At the TASK level, oxygen vacancy (V_O) close to the interface between amorphous HfO₂ and amorphous In₃GaZn₂O₈ (at a depth of 0.5 Å in amorphous In₃GaZn₂O₈ from interface 2) (remark: one site in one model; one charge is only metastable; the glass itself may hold the carrier; the defect moves or rebonds away from this site; a lower structure may be missing; the same calculation in HSE06 missed its lab check) shows a trap energy E_T − E_V for the +2/0 transition, with respect to the a-In₃GaZn₂O₈ valence band of 2.50 eV.

According to TASK, interstitial H near the interface of amorphous Al2O3 on amorphous In3GaZn2O8 (3.6 Å into the amorphous In3GaZn2O8 from interface 2, bonded to 1 O at charge +1, bonded to 1 In + 1 Zn at charge -1) (remark: one site in one model; one charge is only metastable; the glass itself may hold the carrier; the same calculation in HSE06 missed its lab check) has a trap energy E_T − E_V for the +1/-1 transition, with respect to the a-In₃GaZn₂O₈ valence band of 2.20 eV.